Computed values

We ran DFT (r2SCAN) on Ti3RuGa2Ge3 (space group P6_3/mcm) and found that its density is 7.13 g/cc, its signed distance to the hull of all other phases (positive above) is 311 meV per atom, its atomization energy per atom is 4.47 eV/atom and its electronic DOS g(EF) is 0.71 per eV per atom. We ran DFT (r2SCAN) on LaAg5In2 (space group P2_1/m) and found that its E_f is -0.24 eV/atom. When MnV4O5 (space group P6_3/mmc) is calculated with r2SCAN+U, the calculated E_gap is 1.74 eV. When Mn2Rh2S5 (space group P-4m2) is calculated with r2SCAN+rVV10, the calculated lowest direct bandgap is 0.44 eV.